Computed values

When S substituting for Ni at the coincidence interface of Si-terminated NiSi2(111) with O-terminated α-quartz SiO2(0001) (solute occupying the most compressed Ni site, one per 0.88 nm², surface cells matched 7:4, rotated by 19.1°, SiO<sub>2</sub> strained 2.4% and 2.4%) is calculated with r²SCAN (remark: not checked against measurements; an idealized interface, with no sites tried inside the SiO2; the partner has distorted; may depend strongly on the coverage), the segregation energy from a substitutional site in bulk NiSi2 (negative if bound) is -1.11 eV.